PBE+U predicts that BaSr2Cr3O9 (space group P1) has an average volume per atom of 13.0 Å³ per atom.

WC predicts that WCu5 (space group R-3c) has a N(E) within ~0.4 eV of EF of 0.694 states/eV per atom.

optB88-vdW gives W2Mo2BP (space group P21) (+1% uniaxial strain along [100]) a N(E) within ~0.4 eV of EF of 0.560 states/eV per atom.

PBEsol predicts that TiCo (space group Pm-3m) has an average volume per atom of 12.7 Å³ per atom.

LDA predicts that LaCuO3 (space group Pm-3m) (started as Pm-3m) has a computed bandgap of 0.00 eV.

HSEsol gives Sn4Ge2Se3Te3 (space group P3m1) (+6.75% shear strain between [0001] and [11-20]) (remark: doubtful: the gap is so narrow that the bands may be crossed or inverted) a computed minimum direct band gap of 0.381 eV.

r2SCAN predicts that ZnY6Ag (space group P-6m2) has an average volume per atom of 27.3 Å³ per atom.

GFN1-xTB (tight binding) gives ordered Ge0.25Si0.75 (space group P2/m) (+0.8% biaxial strain in the (001) plane) a strain energy of 1.422 meV/atom and an average in-plane normal stress (+ tensile, − compressive) of 1.262 GPa.

MACE-MPA-0 (machine-learned potential) gives a 2D form of vanadium ditelluride (VTe2) a lowest optical-branch frequency at the BZ center (negative for an imaginary mode) of 92.39 cm-1.

r2SCAN predicts that H4CuO2Cl2 (space group C2/m) (remark: not the ground state; doubtful) has a lattice parameter a of 7.420 Å, a b of 8.257 Å, a c of 3.733 Å, a ∠(a, c) of the conventional cell of 105.3 ° and a mean Cu-site bond distance (CN = 2) of 1.927 Å.

rev-vdW-DF2 predicts that Sc2GeSb2Se7 (space group P-3m1) (-0.75% biaxial strain in the (0001) plane) (remark: doubtful) has a me* of 0.30 m0.

PBEsol predicts that CoNi3Cu8 (space group Pm-3m) has a N(E) within ~0.4 eV of EF of 0.864 states/eV per atom, a near-EF spin polarization of -26.83 % and a maximum site-projected spin moment of 1.399 μB.

PBEsol gives TaNbO5 (space group P21/m) (+1.12% shear strain between [010] and [100]) a mh* (harmonic average over directions) of 2.308 m0.

HSE06@PBE gives a sheet of In3Al2GaO6 a computed minimum direct band gap of 1.477 eV.

PBE predicts that Au6HgSn (space group R-3m) (remark: doubtful: it includes the strain energy of another functional's geometry) has a formation energy per atom of 0.08 eV per atom.

PBE gives In4S5Se (space group C2) a smallest first-neighbour distance of selenium of 2.708 Å and a distance from Se to its farthest first-shell neighbor of 2.797 Å.